Calculated properties

## Fe2PtPdNi2 (P4/mmm), (110) surface, 3.7 Å film
DFT-PBEsol results
average DOS within approximately ±0.2 eV of the Fermi level: 1.142 states/eV per atom
maximum local spin moment: 3.030 μ_B

## HfZr2C3, (10-10) film, about 11 Å thick ({211} on the underlying cubic axes)
DFT-PBEsol results
average DOS within approximately ±0.2 eV of the Fermi level: 0.444 states/eV per atom

## LaPdCuSn2 (No. 11)
AM05 results
average DOS within approximately ±0.2 eV of the Fermi level: 0.452 states/eV per atom

## VMo3 (No. 225), (110) slab, 8.7 Å film
HISS results
remark: doubtful
average DOS within approximately ±0.2 eV of the Fermi level: 0.497 states/eV per atom